First-principles data

Compound; Case; Theory; Remark; Result
clean (110) GaP; reaction Be (adatom) + Ga (top layer) → Be (top layer) + Ga (adatom) (incorporation of an adatom), periodic cell with a 1.25 nm² cross section; rev-vdW-DF2//r2SCAN+rVV10; not checked against measurements; incorporation energy (negative = favorable) -1.35 eV
clean (110) GaP; reaction As (adatom) + P (top layer) → As (top layer) + P (adatom) (incorporation of an adatom), periodic cell with a 1.25 nm² cross section; rev-vdW-DF2//r2SCAN+rVV10; not checked against measurements; incorporation energy (negative = favorable) 0.20 eV
clean Si(001)-2×1, with its top layer of As; reaction Pb (adatom) + As (top layer) → Pb (top layer) + As (adatom) (incorporation of an adatom), 2.36 nm² cell; r2SCAN+rVV10; not checked against measurements; ΔE_inc (negative if favourable) 1.17 eV